r2SCAN meta-GGA gives grain-boundary B in fcc Cu (Σ17 symmetric tilt, (410) plane, [001] axis) (one solute per 0.79 nm² of boundary area) (remark: this method missed its lab check) a solute binding energy at the most stable site relative to an interstitial site in bulk Cu, negative if bound of -1.56 eV.